Calculated properties

1. a-InGaZnO<sub>4</sub>, O atom (bonded to 1 In and 2 Ga; 3.43 Å from the defect) at an O vacancy (charge +2; the missing O was bonded to 1 In and 2 Ga; nearest metals Ga at 1.9 Å, Ga at 2.2 Å, In at 2.3 Å, Zn at 2.8 Å and Zn at 2.9 Å): r2SCAN (remark: such values missed their lab check; a learned potential made the glass) C_Q(¹⁷O) 5.37 MHz, quadrupole asymmetry parameter η 0.21